Simulation summary

RPBE + transition-state theory with r2SCAN vibrations run on ZrSi2 in Cmcm, stoichiometric crystal (remark: the same calculation in r2SCAN missed its lab check on diffusion in compounds; a lower path may exist) finished: Arrhenius activation energy at 300 °C of the net-transport (not tracer) diffusivity of whole formula units (along a) = 4.35 eV, log10 of the net-transport (not tracer) diffusivity of whole formula units in cm²/s at 100 °C (along a) = -57.9, log10 of the net-transport (not tracer) diffusivity of whole formula units in cm²/s at 300 °C (along a) = -37.4, log10 of the net-transport (not tracer) diffusivity of whole formula units in cm²/s at 400 °C (along a) = -31.7
ωB97M-V//ωB97X-D3(BJ) run on gas-phase dissociative attachment (e + HNCO → NH⁻ + CO), parent molecule: isocyanic acid (remark: not checked against measurements) finished: thermochemical threshold energy at 0 K = 3.44 eV
LAK on r2SCAN geometries run on amorphous In-Ga-Zn oxide (In:Ga:Zn = 1:1:4), Zn atom (bonded to 4 O; 2.46 Å from the defect) at interstitial H (charge -1; as H on metal; nearest metals Zn at 1.6 Å, Zn at 2.0 Å, Zn at 2.5 Å, Zn at 2.7 Å and Zn at 3.1 Å) (remark: such values missed their lab check; a learned potential made the glass; usually not the lowest form at this charge) finished: quadrupole coupling C_Q of ⁶⁷Zn = 13.6 MHz
transition-state theory on optB88-vdW//r2SCAN+rVV10 run on clean (100) surface of TiN, reaction [C4H10O3P]* + Ru(tmm)(CO)3 → [C4H10O3P]Ru(tmm)(CO)2* + CO (Ru(tmm)(CO)3 = tricarbonyl(trimethylenemethane)ruthenium) at a full inhibitor layer of butylphosphonic acid (bound by BuPO3H2 → PC4H10O3* + ½ H2; 5.6 per nm²), 1.78 nm² cell, gas at 10 Pa (remark: not checked against measurements; from a constrained structure, not a true saddle; its electronic state is in doubt; with estimated vibrations) finished: Arrhenius activation energy of the reaction from the adsorbed state (250 °C) = 9.24 eV, log10 of the rate constant of the reaction from the adsorbed state in s⁻¹ (250 °C) = -77.8
ωB97X-D3(BJ) run on gaseous CFCl2Br⁻, doublet, anion of: bromodichlorofluoromethane finished: Hirshfeld spin population on each Cl atom = 0.09, Hirshfeld spin population on the Br atom = 0.31
r2SCAN+rVV10 run on 2-atom tungsten nucleus on the clean α-Al2O3(0001) surface, lowest heaped or upright form (remark: the heaped form may be barely stable, or a saddle) finished: shortest W-W distance within the cluster = 2.23 Å, shortest distance to a surface O atom = 2.14 Å, net Bader charge on the cluster = 0.44 e, net Hirshfeld spin moment on the cluster = 2.1 μB, adhesion energy against the free cluster frozen in this shape (positive if bound) = 2.51 eV
LAK on r2SCAN geometries run on InGaZnO4 in the amorphous state, O atom (bonded to 3 In and 1 Ga; 3.47 Å from the defect) at interstitial H (charge +1; as a hydroxyl; nearest metals Ga at 2.3 Å, In at 2.6 Å, Ga at 2.6 Å, Zn at 2.7 Å and Ga at 2.9 Å) (remark: such values missed their lab check; a learned potential made the glass) finished: quadrupole coupling C_Q of ¹⁷O = -1.61 MHz
r2SCAN on HSE06 geometries run on diamond cubic Si in Fd-3m, Cr on Si's site, charge -1, spin 3/2, about C3v symmetry, nucleus: Si with 3 Si at 2.32 to 2.36 Å and 1 Cr at 2.43 Å, 2.43 Å from the atom with the most spin, mean of 3 alike finished: net spin on the atom (in its Voronoi cell) = -0.100 electrons